With r²SCAN0, we obtain for PbSnO4 (No. 65) a net spin moment of 0.00 Bohr magnetons per atom. Calculations on Ca2Ge (Pnma) with DFT (r2SCAN) yield a net spin moment of 0.00 Bohr magnetons per atom. Calculations on Zn2SiSe4 (No. 82) with DFT (r2SCAN) yield a net spin moment of 0.00 Bohr magnetons per atom. With DFT (r2SCAN), we obtain for ordered Mg7Ga0.5Al0.5 (No. 187) a net spin moment of 0.00 Bohr magnetons per atom.